DFT results

Calculations on monoclinic TaBa2Li3N4 (C2/c) with r2SCAN shifted to the HSE06 gap yield a real part of the refractive index at 589 nm with the electric field 15° off the a axis of 2.40, a refractive index at 44° from [001] at a wavelength of 589 nm of 2.40 and a refractive index for 589 nm light polarised parallel to the b-axis of 2.45.